First-principles data

With r²SCAN+rVV10, we obtain for interstitial I in Ga2SiTe (I-42d) (remark: may include the filling of a band, with the framework broken) a binding energy of an extra iodine atom to the host lattice of -2.90 eV.